Calculated properties

| crystal | symmetry | system | method | result |
|---|---|---|---|---|
| tellurantimony (antimony telluride) | - | substitutional gallium impurity at the antimony site (GaSb) | HSE06 | nearest-neighbour Ga–Te distance, charge state 0 2.76 Å; Ga displacement from the ideal lattice site, charge state 0 0.16 Å; nearest-neighbour Ga–Te distance, charge state -1 2.85 Å; Ga displacement from the ideal lattice site, charge state -1 0.06 Å; nearest-neighbour Ga–Te distance, charge state -2 2.98 Å; Ga displacement from the ideal lattice site, charge state -2 0.03 Å |
| ZnTe | F-43m | Ga on Zn's site | HSE06 | nearest-neighbour Ga–Te distance, charge state +1 2.64 Å; Ga displacement from the ideal lattice site, charge state +1 0.00 Å |